First-principles data

With HSE, we obtain for the calcium-sulfur pair (CaHf–SO) in baddeleyite-type hafnium oxide (lowest-energy configuration for each charge state) (remark: not checked against measurements) a lowest principal value of the elastic dipole (positive if it expands the crystal) (charge 0) of 12.7 eV, a middle principal value of the elastic dipole (positive if it expands the crystal) (charge 0) of 17.8 eV and a highest principal value of the elastic dipole (positive if it expands the crystal) (charge 0) of 30.6 eV.

Calculations on the germanium-nitrogen pair (GeZr–NO) in m-zirconia (lowest-energy configuration for each charge state) with r²SCAN (remark: not checked against measurements) yield a lowest principal value of the elastic dipole (positive if it expands the crystal) (charge -1, Fermi level at the valence band top) of -11.9 eV, a middle principal value of the elastic dipole (positive if it expands the crystal) (charge -1, Fermi level at the valence band top) of 3.0 eV and a highest principal value of the elastic dipole (positive if it expands the crystal) (charge -1, Fermi level at the valence band top) of 7.8 eV.

With DD-r2SCAN, we obtain for the yttrium-yttrium pair (YAl–YAl) in alpha-alumina (R-3c, rhombohedral) (lowest-energy configuration for each charge state) (remark: the supercell may bias an open shell's anisotropy; not checked against measurements) a lowest principal value of the elastic dipole (positive if it expands the crystal) (charge -1, Fermi level at the valence band top) of 31.0 eV, a middle principal value of the elastic dipole (positive if it expands the crystal) (charge -1, Fermi level at the valence band top) of 55.0 eV and a highest principal value of the elastic dipole (positive if it expands the crystal) (charge -1, Fermi level at the valence band top) of 64.4 eV.

Calculations on the carbon-hafnium pair (CN–HfAl) in w-aluminum nitride (lowest-energy configuration for each charge state) with HSE (remark: not checked against measurements) yield a lowest principal value of the elastic dipole (positive if it expands the crystal) (charge 0) of 8.8 eV, a middle principal value of the elastic dipole (positive if it expands the crystal) (charge 0) of 18.2 eV and a highest principal value of the elastic dipole (positive if it expands the crystal) (charge 0) of 18.2 eV.

With HSE, we obtain for the aluminum-chlorine pair (AlSi–ClC) in 4H-silicon carbide (P6_3mc, hexagonal) (lowest-energy configuration for each charge state) (remark: not checked against measurements) a lowest principal value of the elastic dipole (positive if it expands the crystal) (charge +2, Fermi level at the valence band top) of 7.6 eV, a middle principal value of the elastic dipole (positive if it expands the crystal) (charge +2, Fermi level at the valence band top) of 23.4 eV and a highest principal value of the elastic dipole (positive if it expands the crystal) (charge +2, Fermi level at the valence band top) of 23.4 eV.

With HSE, we obtain for the nitrogen-phosphorus pair (NO–PGe) in α-quartz germanium dioxide (P3_121, trigonal) (lowest-energy configuration for each charge state) (remark: the pair may not be bound; the supercell may bias an open shell's anisotropy; not checked against measurements) a lowest principal value of the elastic dipole (positive if it expands the crystal) (charge +1, Fermi level at the valence band top) of -3.5 eV, a middle principal value of the elastic dipole (positive if it expands the crystal) (charge +1, Fermi level at the valence band top) of -2.4 eV and a highest principal value of the elastic dipole (positive if it expands the crystal) (charge +1, Fermi level at the valence band top) of -1.1 eV.

Calculations on As on N's site next to Fe on Ga's site in wurtzite GaN (P63mc) (in its lowest form at each charge) with HSE (remark: not checked against measurements) yield a lowest principal value of the elastic dipole (positive if it expands the crystal) (charge 0) of 19.8 eV, a middle principal value of the elastic dipole (positive if it expands the crystal) (charge 0) of 22.5 eV and a highest principal value of the elastic dipole (positive if it expands the crystal) (charge 0) of 22.5 eV.

Calculations on Sn on Si's site next to interstitial H in α-quartz SiO2 (P3221) (in its lowest form at each charge) with DD-r2SCAN (remark: not checked against measurements) yield a lowest principal value of the elastic dipole (positive if it expands the crystal) (charge +1, Fermi level at the valence band top) of -1.0 eV, a middle principal value of the elastic dipole (positive if it expands the crystal) (charge +1, Fermi level at the valence band top) of 1.7 eV and a highest principal value of the elastic dipole (positive if it expands the crystal) (charge +1, Fermi level at the valence band top) of 6.0 eV.

Calculations on the magnesium-nitrogen pair (MgSc–NO) in cubic scandium oxide (Ia-3, cubic) (lowest-energy configuration for each charge state) with HSE (remark: the supercell may bias an open shell's anisotropy; not checked against measurements) yield a lowest principal value of the elastic dipole (positive if it expands the crystal) (charge +2, Fermi level at the valence band top) of 1.1 eV, a middle principal value of the elastic dipole (positive if it expands the crystal) (charge +2, Fermi level at the valence band top) of 7.8 eV and a highest principal value of the elastic dipole (positive if it expands the crystal) (charge +2, Fermi level at the valence band top) of 9.8 eV.

With r²SCAN, we obtain for the aluminum-magnesium pair (AlC–MgC) in diamond (carbon) (lowest-energy configuration for each charge state) a lowest principal value of the elastic dipole (positive if it expands the crystal) (charge 0) of 18.8 eV, a middle principal value of the elastic dipole (positive if it expands the crystal) (charge 0) of 57.1 eV and a highest principal value of the elastic dipole (positive if it expands the crystal) (charge 0) of 64.8 eV.

Calculations on Li on Ga's site next to S on O's site in β-Ga2O3 (C2/m) (in its lowest form at each charge) with HSE (remark: not checked against measurements) yield a lowest principal value of the elastic dipole (positive if it expands the crystal) (charge +2, Fermi level at the valence band top) of 5.9 eV, a middle principal value of the elastic dipole (positive if it expands the crystal) (charge +2, Fermi level at the valence band top) of 14.5 eV and a highest principal value of the elastic dipole (positive if it expands the crystal) (charge +2, Fermi level at the valence band top) of 28.8 eV.

With r²SCAN, we obtain for the boron-titanium pair (BSi–TiHf) in zircon-type hafnium silicate (lowest-energy configuration for each charge state) (remark: the pair may not be bound; the supercell may bias an open shell's anisotropy; not checked against measurements) a lowest principal value of the elastic dipole (positive if it expands the crystal) (charge -3, Fermi level at the valence band top) of -0.1 eV, a middle principal value of the elastic dipole (positive if it expands the crystal) (charge -3, Fermi level at the valence band top) of 0.8 eV and a highest principal value of the elastic dipole (positive if it expands the crystal) (charge -3, Fermi level at the valence band top) of 5.6 eV.

With DD-r2SCAN, we obtain for the phosphorus-vacancy pair (PSi–VZr) in zirconium silicate (ZrSiO4) (I4_1/amd, tetragonal) (lowest-energy configuration for each charge state) (remark: not checked against measurements) a lowest principal value of the elastic dipole (positive if it expands the crystal) (charge -3, Fermi level at the valence band top) of 9.1 eV, a middle principal value of the elastic dipole (positive if it expands the crystal) (charge -3, Fermi level at the valence band top) of 13.1 eV and a highest principal value of the elastic dipole (positive if it expands the crystal) (charge -3, Fermi level at the valence band top) of 14.3 eV.

Calculations on the carbon-hafnium pair (CSi–HfSi) in beta-silicon nitride (P6_3/m, hexagonal) (lowest-energy configuration for each charge state) with DD-r2SCAN (remark: the supercell may bias an open shell's anisotropy; not checked against measurements) yield a lowest principal value of the elastic dipole (positive if it expands the crystal) (charge -1, Fermi level at the valence band top) of -1.2 eV, a middle principal value of the elastic dipole (positive if it expands the crystal) (charge -1, Fermi level at the valence band top) of 1.6 eV and a highest principal value of the elastic dipole (positive if it expands the crystal) (charge -1, Fermi level at the valence band top) of 30.1 eV.

With HSEsol, we obtain for the magnesium-silicon pair (MgAl–SiAl) in rhombohedral perovskite lanthanum aluminate (lowest-energy configuration for each charge state) (remark: rough, as the host's stress is far from linear; the supercell may bias an open shell's anisotropy; not checked against measurements) a lowest principal value of the elastic dipole (positive if it expands the crystal) (charge +1, Fermi level at the valence band top) of -3.2 eV, a middle principal value of the elastic dipole (positive if it expands the crystal) (charge +1, Fermi level at the valence band top) of 5.9 eV and a highest principal value of the elastic dipole (positive if it expands the crystal) (charge +1, Fermi level at the valence band top) of 7.5 eV.

Calculations on Cl on O's site next to Zn on Cu's site in Cu2O (Pn-3m) (in its lowest form at each charge) with HSEsol (remark: not checked against measurements) yield a lowest principal value of the elastic dipole (positive if it expands the crystal) (charge 0) of 0.4 eV, a middle principal value of the elastic dipole (positive if it expands the crystal) (charge 0) of 4.0 eV and a highest principal value of the elastic dipole (positive if it expands the crystal) (charge 0) of 8.1 eV.

With r²SCAN, we obtain for the palladium-hydrogen pair (Pd_Si–H_i) in diamond cubic silicon (lowest-energy configuration for each charge state) a lowest principal value of the elastic dipole (positive if it expands the crystal) (charge 0) of -7.5 eV, a middle principal value of the elastic dipole (positive if it expands the crystal) (charge 0) of 1.3 eV and a highest principal value of the elastic dipole (positive if it expands the crystal) (charge 0) of 8.2 eV.

Calculations on substitutional vanadium on the yttrium site in cubic yttrium oxide (lowest-energy configuration for each charge state) with DD-r2SCAN (remark: the supercell may bias an open shell's anisotropy; not checked against measurements) yield a lowest principal value of the elastic dipole (positive if it expands the crystal) (charge 0) of -13.0 eV, a middle principal value of the elastic dipole (positive if it expands the crystal) (charge 0) of -13.0 eV and a highest principal value of the elastic dipole (positive if it expands the crystal) (charge 0) of -10.0 eV.